HfGeO4 (hafnium germanate) in Cmmm, #65, +1% (001) biaxial strain | DFT-LDA | a 6.519 Å | cell length b 6.642 Å | lattice parameter c 3.004 Å | density 8.047 g/cm^3 | average nearest-neighbor distance ⟨dNN⟩ 1.932 Å | minimum distance from O to its nearest neighbors 1.894 Å
C7GePb2Si6 in P3m1, #156 | rev-vdW-DF2 | a 3.219 Å | lattice parameter c 24.72 Å | density 5.538 g/cm^3 | average nearest-neighbor distance ⟨dNN⟩ 1.986 Å | minimum distance from C to its nearest neighbors 1.845 Å | longest C bond length in the first coordination shell 2.333 Å
N2PbTi in P4/nmm, #129, -2.4% (100) biaxial strain | r2SCAN meta-GGA | lattice parameter c 7.444 Å | density 8.354 g/cm^3 | average nearest-neighbor distance ⟨dNN⟩ 2.025 Å | minimum distance from Pb to its nearest neighbors 2.354 Å | longest Pb bond length in the first coordination shell 2.354 Å | lattice strain Δd/d0 of the (100) planes 2.420 %
Ca2SeSO6 in Pmn21, +3.6% biaxial strain in the (001) plane | DFT (PBE) | longest Se bond length in the first coordination shell 1.731 Å | lattice strain Δd/d0 of the (001) planes -4.075 %